Simulation summary

## Si–N bond cleavage by HF together with H3O⁺ in the silicon nitride cluster model Si(NH2)(OH)2-N(SiH3)2 in aqueous solution, 3 further explicit waters, etchant at 1 mol/L, its parts already together, associative path
ωB97M-V/SMD//B3LYP-D4 results
remark: this method missed its lab check
electronic energy of the product complex relative to the isolated reactants: -165.9 kJ mol⁻¹

## gaseous SiI, name: iodosilylidyne radical
B2GP-PLYP-D3(BJ)//ωB97X-D3(BJ) results
remark: not checked against measurements
vertical ionization potential: 7.20 eV
vertical EA: 1.23 eV
EA (adiabatic): 1.44 eV
anion vertical detachment energy: 1.52 eV

## 180° wall between polar domains on the (10-10) plane of wurtzite ZnO, the zigzag inversion boundary IDB*
RPA@r2SCAN on r2SCAN+rVV10 geometries results
remark: not checked against measurements; in a short cell, with convergence untested
domain wall energy: 177 mJ/m²
E_a for one-step motion of the whole domain wall, per unit area: 247.0 mJ/m²

## (101) surface of α-cristobalite SiO2 with a single-silanol density of 4.9 nm⁻², N atom (bonded to 3 C and Al) of intact adsorbed AlH3(NEtMe2), coverage 0.61 per nm²
HSE06 ΔSCF on r2SCAN+rVV10 geometries results
remark: not checked against measurements
core-level N 1s binding-energy shift (relative to N bonded to 3 C and Al in gaseous AlH3(NEtMe2)): -0.51 eV

## polar Pca2₁ phase of ZrO2 with 12.5 cat.% In and compensating vacancies on 3.12% of O sites, stress-free, one quasi-random Zr28In4O62 cell, single domain, axis 1 the long one and 3 along the polarization as counted from fluorite
LDA results
remark: not checked against measurements
elastic constant C44: 73 GPa
elastic constant C55: 65 GPa
elastic constant C66: 102 GPa

## gas-phase ion-pair formation e⁻ + PH2(NHtBu) → PH2⁻ + NHtBu⁺ (rearranged) + e⁻
ωB97M-V//ωB97X-D3(BJ) results
remark: not checked against measurements
0 K thermochemical limit for the reaction: 6.78 eV

## HfZrO4 in Pc, vacancy of O next to a vacancy of O, polar orthorhombic phase, Hf and Zr in alternate (001) planes, charge -1, spin 1/2, on the O site with 2 Hf and 2 Zr at a mean 2.19 Å and the O site with 2 Hf and 2 Zr at a mean 2.19 Å, about C1 symmetry, nucleus: Zr with 5 O at 2.12 to 2.28 Å, with the most spin
r2SCAN on HSE06 geometries results
remark: this charge is never the stable one
net unpaired spin inside the atomic Voronoi polyhedron: 0.357 electrons

## amorphous Al2O3 with 7.2 OH per nm², reaction [C11H19O2]* + Mo(CO)6 → [C11H19O2]Mo(CO)5* + CO at a full inhibitor layer of 2,2,6,6-tetramethyl-3,5-heptanedione (enol) (bound by Hthd + OH* → C11H19O2* + H2O; 1.8 per nm²), less one molecule per cell,, 1.11 nm² cell, gas at 10 Pa
transition-state theory on ωB97M-V//r2SCAN+rVV10 results
remark: not checked against measurements; one patch of a glass that a learned potential made; the slab has a lower form; with estimated vibrations
log k (base 10, k in s⁻¹) for the surface reaction from the adsorbed state at 250 °C: -6.4